Simulation summary

Crystal & Space group & Case & Method & Remark & Result \\
\hline
MoReS$_4$ & Pm, monoclinic & - & MGGAC & - & calculated E$_{LUMO}$ − E$_{HOMO}$ 0.423 eV \\
PdCuGaO$_4$ & Imma, orthorhombic & neutral copper vacancy, 28 atoms/cell & DFT-HSE06 & - & calculated E$_{LUMO}$ − E$_{HOMO}$ 0.358 eV; total spin moment per cell 1 Bohr magnetons; largest local magnetic moment (spin contribution) 0.761 Bohr magnetons \\
InGaAs$_2$ & Pmm2, orthorhombic & neutral indium antisite on the arsenic site (next to 4 Ga), 24 atoms/cell & AM05 & - & calculated E$_{LUMO}$ − E$_{HOMO}$ 0.000 eV \\
2H beta-gallium selenide & - & iron atom occupying a gallium lattice site, substituted fraction x = 1/16 & HSE12 & - & calculated E$_{LUMO}$ − E$_{HOMO}$ 0.811 eV; total spin moment per cell 5 Bohr magnetons; largest local magnetic moment (spin contribution) 3.809 Bohr magnetons \\
TiPt3SSe7 & Cm & neutral Pt vacancy (site 2 of 3), 24-atom cell & HSE06+D3(BJ) & - & calculated E$_{LUMO}$ − E$_{HOMO}$ 0.000 eV \\
AgSbS & Pnma, orthorhombic & oxygen atom occupying a sulfur lattice site, substituted fraction x = 1/8 & DFT-r2SCAN & - & calculated E$_{LUMO}$ − E$_{HOMO}$ 0.188 eV \\
Cu$_2$HgSiSe$_4$ & Pmn2$_1$, orthorhombic & - & DFT-PBEsol & - & calculated E$_{LUMO}$ − E$_{HOMO}$ 0.015 eV \\
GaAl4P4As & Cm & neutral P vacancy (site 1 of 4), 30-atom cell & HSE12 & - & calculated E$_{LUMO}$ − E$_{HOMO}$ 0.000 eV \\
Rb$_2$AuBi & Cmcm, orthorhombic & platinum atom occupying a gold lattice site, substituted fraction x = 1/8 & PBE0 & - & calculated E$_{LUMO}$ − E$_{HOMO}$ 1.181 eV; total spin moment per cell 1 Bohr magnetons; largest local magnetic moment (spin contribution) 0.289 Bohr magnetons \\
In4Ga4As7Sb & Pm & - & SCAN+rVV10 & - & calculated E$_{LUMO}$ − E$_{HOMO}$ 0.000 eV \\
hexagonal tungsten disilicide & - & ruthenium atom occupying a silicon lattice site, 5.56% Ru substitution & DFT-HSE06 & - & calculated E$_{LUMO}$ − E$_{HOMO}$ 0.000 eV \\
Ga3Al5As8 & Cm & neutral As-on-Ga antisite (site 2 of 2), 64-atom cell & DFT-HSE06 & - & calculated E$_{LUMO}$ − E$_{HOMO}$ 0.847 eV \\
α-Zn3P2 & P42/nmc & Ti substituting for Zn (site 1 of 3), 1 in 24 & DFT-PBEsol & - & calculated E$_{LUMO}$ − E$_{HOMO}$ 0.000 eV \\
Si$_8$Ge$_3$Sn$_5$ & P1, triclinic & neutral silicon vacancy (site 1 of 8), 32 atoms/cell & DFT (LDA) & - & calculated E$_{LUMO}$ − E$_{HOMO}$ 0.000 eV \\
W$_2$MoSe$_2$Te$_4$ & P$\bar{6}$m2, hexagonal & neutral tungsten self-interstitial, 36 atoms/cell & DFT-r2SCAN & doubtful: the moment doesn't fit the electron count, so bands are partly filled on this k-mesh & calculated E$_{LUMO}$ − E$_{HOMO}$ 0.000 eV \\
Sr3CuPtO6 & C2/c & Sb substituting for Pt, 1 in 4 & HISS & not the ground state & calculated E$_{LUMO}$ − E$_{HOMO}$ 0.113 eV; total spin moment per cell 3 Bohr magnetons; largest local magnetic moment (spin contribution) 0.745 Bohr magnetons \\
Bi$_3$Te$_2$S & P$\bar{3}$m1, trigonal & cadmium atom occupying a bismuth lattice site (next to 3 Bi), substituted fraction x = 1/18 & HSE06+D3(BJ) & - & calculated E$_{LUMO}$ − E$_{HOMO}$ 0.000 eV \\
Ga$_4$As$_3$Bi & P$\bar{4}$3m, cubic & germanium atom occupying an arsenic lattice site, substituted fraction x = 1/12 & DFT-PBEsol & - & calculated E$_{LUMO}$ − E$_{HOMO}$ 0.000 eV \\
β′-molybdenum trioxide & - & iridium atom occupying a molybdenum lattice site (site 1 of 2), substituted fraction x = 1/8 & DFT-PBEsol & doubtful: the moment doesn't fit the electron count, so bands are partly filled on this k-mesh & calculated E$_{LUMO}$ − E$_{HOMO}$ 0.000 eV \\
In$_7$AlP$_7$As & Pm, monoclinic & neutral phosphorus vacancy (site 3 of 7), 32 atoms/cell & DFT-PBEsol & - & calculated E$_{LUMO}$ − E$_{HOMO}$ 0.000 eV \\
AgCuCdSiSe4 & I-4 & Ga substituting for Cd, 1 in 4 & DFT-PBEsol & - & calculated E$_{LUMO}$ − E$_{HOMO}$ 0.000 eV \\
P$_2$WO$_8$ & C2/m, monoclinic & silicon atom occupying a phosphorus lattice site (site 2 of 2), substituted fraction x = 1/8 & GW (G0W0@r2SCAN) & - & calculated E$_{LUMO}$ − E$_{HOMO}$ 3.137 eV \\
Cd3Zn4Te7 & R3m & Ag substituting for Cd (site 2 of 3), 1 in 9 & DFT-HSE06 & - & calculated E$_{LUMO}$ − E$_{HOMO}$ 0.000 eV \\
InGaAsSb & Pmm2, orthorhombic & neutral indium antisite on the arsenic site (site 3 of 3), 24 atoms/cell & SOGGA11-X & doubtful: the moment doesn't fit the electron count, so bands are partly filled on this k-mesh & calculated E$_{LUMO}$ − E$_{HOMO}$ 0.000 eV; total spin moment per cell 0.500 Bohr magnetons; largest local magnetic moment (spin contribution) 0.099 Bohr magnetons \\